DFT results

[r2SCAN+rVV10] H-covered Si(001)-2×1, strained by +3.0% in its plane, neutral Te atom on Si's site, 2.51 nm² cell: mean Te–host bond length ⟨d⟩ at a site in the outermost atomic layer = 2.68 Å, average bond distance ⟨r⟩ to the surrounding host atoms for Te in the second atomic plane = 2.74 Å, mean bond length of Te to its host neighbors in the third layer, inter-row site = 2.74 Å, average length of the Te–host bonds in the third atomic layer, directly beneath a dimer row = 2.63 Å, average Te–host bond length, fourth atomic layer, between dimer rows = 2.74 Å, mean Te–host bond length in the fourth atomic layer (under a dimer row) = 2.62 Å
[r2SCAN+rVV10] clean InP(110) surface, reaction Te (adatom) + P (top layer) → Te (top layer) + P (adatom) (incorporation of an adatom), in-plane supercell area 1.47 nm²: mean bond length ⟨d(Te–host)⟩ in the adatom configuration = 3.01 Å, mean Te-host bond distance (Te in the surface layer) = 2.91 Å